Relaxed structures from a DFT study of Mn on Si's site in SiC (F-43m); 3C polytype

They can include metastable forms, forms that only their symmetry keeps from distorting, and reference structures, such as a clean host or a free molecule. Many lattices were held, and may come from another functional. Learned potentials proposed many of the starting structures, and made any amorphous part.

A supercell with the defect (108 C, 1 Mn and 107 Si atoms, charge -1, net moment 4 μB), relaxed in HSE06:
216
Lattice="0 13.0701 0 -13.0701 0 0 0 0 13.0701" pbc="T T T"
Si -8.732 0.013 0.004
Si -10.888 2.197 0.019
Si -6.539 2.179 -0.001
Si -8.714 4.357 0.004
Si -4.355 4.354 0
Si 0 4.36 0.001
Si -10.892 6.535 0.002
Si -6.533 6.535 0
Si -2.181 6.536 0.001
Si -8.715 8.713 -0.001
Si -4.359 8.716 -0.001
Si -0.001 8.712 0.005
Si -10.901 10.874 0.017
Si -2.176 10.891 0.001
Si -13.055 13.055 0.009
C -11.981 1.095 1.1
C -7.618 1.091 1.099
C -3.267 1.089 1.088
C -9.805 3.293 1.114
C -5.444 3.268 1.089
C -1.09 3.269 1.091
C -7.621 5.448 1.091
C -3.268 5.445 1.09
C -11.983 5.45 1.094
C -9.801 7.621 1.093
C -5.445 7.625 1.09
C -1.094 7.622 1.092
C -11.98 9.776 1.115
C -7.625 9.802 1.09
C -3.27 9.802 1.09
C -9.805 11.975 1.099
C -5.448 11.981 1.086
C -1.101 11.979 1.104
Si -10.892 0 2.179
Si -6.534 0.002 2.179
Si -8.715 2.184 2.179
Si -4.356 2.178 2.176
Si 0 2.178 2.181
Si -10.892 4.367 2.189
Si -6.534 4.356 2.178
Si -2.179 4.355 2.178
Si -8.712 6.535 2.18
Si -4.357 6.535 2.178
Si -0.002 6.536 2.18
Si -10.893 8.703 2.189
Si -6.535 8.715 2.177
Si -2.181 8.714 2.178
Si -8.715 10.892 2.179
Si -4.359 10.893 2.176
Si -0.001 10.886 2.18
Si -2.183 13.068 2.182
C -9.801 1.091 3.269
C -5.442 1.09 3.268
C -1.093 1.09 3.27
C -11.983 3.271 3.271
C -7.62 3.27 3.269
C -3.268 3.267 3.267
C -5.444 5.446 3.268
C -1.092 5.446 3.268
C -9.801 5.452 3.274
C -11.983 7.618 3.274
C -7.622 7.624 3.268
C -3.269 7.624 3.268
C -9.801 9.799 3.271
C -5.445 9.802 3.267
C -1.094 9.8 3.27
C -11.982 11.979 3.269
C -7.621 11.98 3.269
C -3.273 11.98 3.27
Si -8.712 0 4.356
Si -4.356 0 4.357
Si -0.001 0 4.357
Si -10.892 2.18 4.356
Si -6.533 2.179 4.355
Si -2.18 2.179 4.358
Si -8.711 4.359 4.356
Si -4.356 4.356 4.357
Si -0.002 4.358 4.358
Si -10.892 6.535 4.357
Si -6.534 6.535 4.357
Si -2.18 6.535 4.357
Si -8.711 8.712 4.357
Si -4.357 8.714 4.357
Si -0.002 8.712 4.356
Si -10.892 10.89 4.356
Si -6.533 10.892 4.357
Si -2.181 10.891 4.356
C -11.982 1.09 5.444
C -7.62 1.091 5.442
C -3.27 1.089 5.445
C -9.8 3.272 5.442
C -5.444 3.268 5.446
C -1.093 3.269 5.445
C -7.621 5.446 5.445
C -3.269 5.446 5.446
C -11.982 5.451 5.44
C -9.801 7.618 5.439
C -5.444 7.624 5.445
C -1.092 7.624 5.446
C -11.983 9.798 5.442
C -7.62 9.8 5.443
C -3.269 9.802 5.446
C -9.801 11.979 5.444
C -5.441 11.98 5.443
C -1.093 11.979 5.443
Si -10.892 0 6.534
Si -6.531 -0.001 6.532
Si -2.179 0.001 6.534
Si -13.068 2.182 6.535
Si -8.713 2.179 6.532
Si -4.357 2.178 6.537
Si -10.891 4.367 6.525
Si -6.534 4.356 6.536
Si -2.179 4.356 6.536
Si -8.711 6.536 6.533
Si -4.357 6.535 6.536
Si -0.002 6.534 6.534
Si -10.892 8.703 6.525
Si -6.533 8.714 6.535
Si -2.179 8.714 6.536
Si -8.714 10.887 6.534
Si -4.355 10.892 6.537
Si 0 10.892 6.532
C -9.801 1.095 7.612
C -5.446 1.09 7.626
C -1.095 1.089 7.616
C -11.977 3.291 7.601
C -7.624 3.269 7.623
C -3.268 3.267 7.625
C -9.8 5.45 7.62
C -5.444 5.445 7.624
C -1.093 5.447 7.623
C -11.983 7.621 7.621
C -7.62 7.622 7.622
C -3.268 7.625 7.624
C -9.804 9.777 7.599
C -5.444 9.802 7.624
C -1.089 9.802 7.623
C -11.98 11.973 7.613
C -7.614 11.981 7.611
C -3.266 11.98 7.627
Si -13.052 0.007 8.709
Si -4.356 0 8.717
Si -10.89 2.198 8.695
Si -6.544 2.174 8.718
Si -2.174 2.177 8.714
Si -13.068 4.357 8.71
Si -8.712 4.361 8.713
Si -4.357 4.354 8.714
Si -10.891 6.535 8.712
Si -6.533 6.536 8.712
Si -2.18 6.534 8.714
Si -8.714 8.712 8.708
Si -4.355 8.716 8.714
Si 0 8.712 8.715
Si -10.886 10.872 8.695
Si -6.538 10.892 8.712
Si -2.168 10.896 8.719
Si -8.728 13.059 8.705
C -12.013 1.179 9.715
C -9.762 11.893 9.705
C -7.639 1.089 9.803
C -3.263 1.088 9.804
C -9.801 3.281 9.796
C -5.446 3.265 9.802
C -1.095 3.276 9.803
C -11.982 5.448 9.802
C -7.62 5.449 9.801
C -3.271 5.446 9.802
C -9.801 7.623 9.801
C -5.442 7.623 9.802
C -1.093 7.622 9.802
C -11.981 9.792 9.798
C -7.616 9.792 9.8
C -3.267 9.805 9.803
C -5.449 11.982 9.804
C -1.073 11.98 9.805
Mn -10.891 0 10.892
Si -6.55 0.001 10.891
Si -2.164 -0.001 10.892
Si -13.052 2.184 10.886
Si -8.728 2.187 10.901
Si -4.357 2.175 10.892
Si -10.892 4.358 10.892
Si -6.532 4.359 10.892
Si -2.18 4.358 10.891
Si -8.712 6.535 10.891
Si -4.356 6.535 10.892
Si -0.001 6.535 10.892
Si -10.893 8.713 10.892
Si -6.533 8.712 10.89
Si -2.182 8.71 10.894
Si -13.055 10.883 10.907
Si -8.732 10.886 10.878
Si -4.357 10.895 10.892
C -5.45 1.088 11.979
C -1.073 1.087 11.982
C -11.98 3.28 11.988
C -7.614 3.28 11.981
C -3.266 3.265 11.981
C -9.801 5.448 11.982
C -5.441 5.447 11.981
C -1.093 5.448 11.982
C -11.982 7.623 11.982
C -7.621 7.623 11.982
C -3.272 7.622 11.981
C -9.805 9.793 11.986
C -5.448 9.805 11.981
C -1.101 9.789 11.982
C -7.642 11.983 11.978
C -3.264 11.982 11.98
C -9.764 1.186 12.068
C -12.028 11.888 12.075
Si -4.357 0 13.067
Si -2.169 2.173 13.066
Si -6.546 10.897 13.065
